DFT results

With r²SCAN+DMFT at 600 K with a fixed double counting, we obtain for MnCo10B3 (Fm-3m) (double counting: fixed, kelvin: 600) a magnetic ions' share of the states at the poorer edge of the gap by DMFT, taken as 0 if there is no gap or a wide band sets it of 0.00 %.
With r²SCAN+DMFT at 600 K with a fixed double counting, we obtain for Sc5ZrCo4 (P4/mmm) (double counting: fixed, kelvin: 600) a magnetic ions' share of the states at the poorer edge of the gap by DMFT, taken as 0 if there is no gap or a wide band sets it of 0.00 %.
With r²SCAN+DMFT at 600 K, we obtain for Co3In2O8 (C2/m) (double counting: following, kelvin: 600) a magnetic ions' share of the states at the poorer edge of the gap by DMFT, taken as 0 if there is no gap or a wide band sets it of 0.00 %.
With r²SCAN+DMFT at 600 K with a fixed double counting, we obtain for Ti4MnBi2 (I4/mcm) (double counting: fixed, kelvin: 600) a magnetic ions' share of the states at the poorer edge of the gap by DMFT, taken as 0 if there is no gap or a wide band sets it of 0.00 %.